DFT results

formula, case, method, remark, nearest-neighbor Ni-Cu distance (shortest) [angstrom], Bader partial charge on the Ni solute [e], change in grain boundary normal expansion with respect to the clean boundary [angstrom]
Ni at the Σ17 (410)[001] symmetric tilt grain boundary in fcc Cu, "Cu-site substitution, solute areal density 1.26 nm⁻²", DFT (r2SCAN), the solute's site lies off the boundary plane, 2.46, -0.07, -0.02